* (111)-oriented silicon with a mixed monolayer (⅓ SH, ⅔ H) under an applied strain of −2.3%: DFT (PBEsol) grafting energy -0.150 eV per site
* Si(111) functionalized with 1/3 ML each of CH3, H and SH under +2% strain: our DFT code (LDA) grafting energy -0.0903 eV per site, electron affinity 4.24 eV
* Si(111) terminated with 2/3 H and 1/3 I under −3% strain: DFT (PBEsol) grafting energy -0.269 eV per site
* diamond (111) terminated with 2/3 H and 1/3 Br under −1.5% strain: DFT (PBEsol) grafting energy 0.261 eV per site
* ⅔ Cl + ⅓ N on Ge(111) at +1% strain: our DFT code (LDA) grafting energy 0.772 eV per site, ionisation potential 5.89 eV, electron affinity 5.89 eV
* CN/Ge(111) under +1.2% strain: DFT (PBEsol) grafting energy 0.280 eV per site
* +3% strained Si-terminated 3C-SiC(111) surface functionalized with ⅔ NC and ⅓ CF3: VASP (PBE) grafting energy 1.17 eV per site, ionisation potential 8.87 eV, electron affinity 7.70 eV
* ⅔ H + ⅓ SH on the Si face of 3C-SiC(111): our DFT code (LDA) grafting energy -0.186 eV per site, ionisation potential 6.18 eV
* Si-face 3C-SiC(111) terminated with 2/3 ML CN and 1/3 ML As: DFT (PBEsol) grafting energy 0.521 eV per site
* C-face 3C-SiC(111) terminated with 2/3 ML CN and 1/3 ML P under −2.3% strain: DFT (PBEsol) grafting energy 0.390 eV per site
* +3% strained Ge(111) with a mixed 2:1 CF3/As termination: DFT (PBEsol) grafting energy 0.492 eV per site
* zinc-blende SiC(111) (C face, θ_H = ⅔ ML, θ_N = ⅓ ML) under an applied strain of −0.5%: DFT (PBEsol) grafting energy -0.451 eV per site
* ⅔ NC + ⅓ H on Si(111) at +1% strain: DFT (PBEsol) grafting energy -0.210 eV per site
* ⅔ CN + ⅓ Br on the Si face of 3C-SiC(111) at −3% strain: VASP (PBE) grafting energy 0.397 eV per site, ionisation potential 8.93 eV, electron affinity 7.82 eV
* Ge(111) terminated with 2/3 CH3 and 1/3 H: DFT (PBEsol) grafting energy 0.305 eV per site
* Si(111) functionalized with 1/3 ML each of CH3, Cl and SiH3 under −2% strain: our DFT code (LDA) grafting energy -0.235 eV per site
* ⅔ F + ⅓ SiH3 on Si(111) at +1% strain: VASP (PBE) grafting energy -0.600 eV per site, ionisation potential 5.39 eV, electron affinity 4.88 eV
* Si-face 3C-SiC(111) terminated with 2/3 ML CN and 1/3 ML Sb under −0.5% strain: our DFT code (LDA) grafting energy 0.375 eV per site, ionisation potential 9.29 eV, electron affinity 8.01 eV